Calculated properties

SnF4(001) (I4/mmm)/Ga2AsP(100) (P-4m2) [zincblende (110)], fit 2
functional: r2SCAN+rVV10 with HSE06 band edges
valence band offset (film relative to the substrate): -5.34 eV
conduction band offset (film relative to the substrate): -1.55 eV

Fm-3m BaF2(111) on Cm AlGa3N4(010) [wurtzite (11-20)]
functional: r2SCAN+rVV10 with HSE06 band edges
valence band offset (film relative to the substrate): -4.16 eV
conduction band offset (film relative to the substrate): 0.941 eV

ZnCr3O4 (Cm)
functional: r²SCAN
theoretical energy band gap: 0.0 eV

PdCoO2(01-12) (R-3m) deposited on SnO2(110) (P4_2/mnm), fit 2
functional: r2SCAN+rVV10
remark: this method failed a lab check: work of separation
W_sep: 1.36 J m⁻²

interface of InGaAs (In fraction 0.5625) with In0.25Al0.75As0.5625Sb0.4375, pseudomorphic on InP(001)
functional: HSE06 with spin–orbit coupling
conduction band offset (second layer relative to the first layer): 0.987 eV
valence band offset (first layer relative to the second layer): -0.100 eV
theoretical band gap of the first layer: 0.601 eV
theoretical band gap of the second layer: 1.49 eV

Ti2Ta5V2Ge3C6 (#194)
functional: r²SCAN
lattice mismatch strain on 4H-SiC(0001) (best symmetry-preserving match): 1.6 %
area of the smallest cell lattice-matched to 4H-SiC(0001) to within 2%: 8 Å²
ε_misfit on 4H-SiC(0001) (best simple match with symmetry retained): 1.6 %
misfit strain for the best simple match to 4H-SiC(0001): 1.6 %

P42/mnm IrO2(110) on Fm-3m Li2Te(110)
functional: r2SCAN+rVV10
remark: this method failed a lab check: work of separation
W_sep: 2.01 J m⁻²

P63/m Si3N4(11-20) on P63mc AlN(10-10)
functional: r2SCAN+rVV10
W_sep: 1.78 J m⁻²
closest atomic contact across the interface: 1.60 angstrom
interfacial dipole energy: 2.76 eV

Zn(0001) (P6_3/mmc)/LaAlO3(0001) (R-3c)
functional: r2SCAN+rVV10 with HSE06 band edges
remark: this method failed a lab check: a barrier's change between two metals on one substrate
Φ_Bn: 0.902 eV
Φ_Bp: 4.34 eV

GaSe(0001) (P-6m2)/MoS2(0001) (R3m)
functional: r2SCAN+rVV10 with HSE06 band edges
valence band offset (film relative to the substrate): 0.282 eV
conduction band offset (film relative to the substrate): 0.652 eV

RuSi(110) (P2_13)/Nd2O2Se(01-11) (P-3m1)
functional: r2SCAN+rVV10 with HSE06 band edges
remark: 4f levels left out
valence band offset (film relative to the substrate): 1.64 eV
conduction band offset (film relative to the substrate): -0.648 eV

PbTiO3(100) (P4mm)/Pb2ZrTiO6(110) (I4mm) [perovskite (100)]
functional: r2SCAN+rVV10 with HSE06 band edges
valence band offset (film relative to the substrate): 0.0933 eV

RbF(100) (Fm-3m) deposited on HfO2(111) (P2_1/c)
functional: r2SCAN+rVV10
W_sep: 0.614 J m⁻²
closest atomic contact across the interface: 2.02 angstrom
interfacial dipole energy: -2.82 eV

BaZrO3(110) (Pm-3m)/BaBiO3(10-1) (C2/m)
functional: r2SCAN+rVV10 with HSE06 band edges
valence band offset (film relative to the substrate): -2.04 eV
conduction band offset (film relative to the substrate): 2.05 eV

Co2Si(100) (Pnma)/MgS(100) (Fm-3m), fit 2
functional: r2SCAN+rVV10 with HSE06 band edges
remark: this method failed a lab check: a barrier's change between two metals on one substrate
Φ_Bn: 1.26 eV
Φ_Bp: 2.57 eV

interface of InGaAs (In fraction 0.375) with AlAs, pseudomorphic on In0.125Al0.875As(110)
functional: HSE06 with spin–orbit coupling
conduction band offset (second layer relative to the first layer): 0.456 eV
valence band offset (first layer relative to the second layer): 0.666 eV
theoretical band gap of the first layer: 0.835 eV
theoretical band gap of the second layer: 1.96 eV

TiTe2(0001) (P-3m1) deposited on Li2S(110) (Fm-3m)
functional: r2SCAN+rVV10
remark: this method failed a lab check: work of separation
W_sep: 0.270 J m⁻²

W(110) (Im-3m) deposited on Pd(110) (Fm-3m)
functional: r2SCAN+rVV10
W_sep: 5.14 J m⁻²
closest atomic contact across the interface: 2.54 angstrom
contact potential difference (CPD): 0.0837 eV

GaSe(0001) (P-6m2)/TlInS2(0001) (P6_3/mmc)
functional: r2SCAN+rVV10 with HSE06 band edges
valence band offset (film relative to the substrate): -1.06 eV
conduction band offset (film relative to the substrate): -0.0655 eV

Cmcm ZrGe2(010) on Fm-3m LiBr(100)
functional: r2SCAN+rVV10
remark: this method failed a lab check: work of separation
W_sep: 0.912 J m⁻²

RbSmO2(10-14) (R-3m) deposited on Ga2AsP(112) (P-4m2) [zincblende (110)]
functional: r2SCAN+rVV10
W_sep: 0.668 J m⁻²
closest atomic contact across the interface: 1.90 angstrom
interfacial dipole energy: -2.94 eV

SrSe(100) (Fm-3m) deposited on ScPdSb(110) (F-43m), fit 2
functional: r2SCAN+rVV10
W_sep: 0.762 J m⁻²
closest atomic contact across the interface: 2.81 angstrom
interfacial dipole energy: -1.18 eV

Al(100) (Fm-3m) deposited on BaSrTi2O6(110) (I4mm) [perovskite (100)]
functional: r2SCAN+rVV10
closest atomic contact across the interface: 1.91 angstrom
interfacial dipole energy: 0.122 eV

In(101) (I4/mmm) deposited on ZnAl2O4(111) (Fd-3m)
functional: r2SCAN+rVV10
closest atomic contact across the interface: 2.24 angstrom